First-principles data

With r2SCAN, Reuss's bound at 300 K, we obtain for monoclinic Cr2Hf2C3 (C2/m, No. 12) a BR (300 K, r2SCAN) of 180.4 GPa.
Calculations on cubic Nd3S4 (I-43d, No. 220) with r2SCAN, Reuss's bound at 300 K yield a BR (300 K, r2SCAN) of 76.6 GPa.